Computed values

Calculations on Sc$_3$Ru$_2$Si (P4/mmm) with r2SCAN+D3(BJ) yield a N(E) within ~0.2 eV of E$_F$ of 0.354 states/eV per atom.